## initially bare amorphous HfO2, after replacing 7.5 O per nm² by 2 F each, 1.20 nm² cell
rev-vdW-DF2//r2SCAN+rVV10 results
remark: a rebuilt layer, which a real surface needn't reach; one patch of a glass that a learned potential made; the slab may be too thin
vacuum potential energy step change from the unmodified surface, relative to the deep-slab potential: 1.52 eV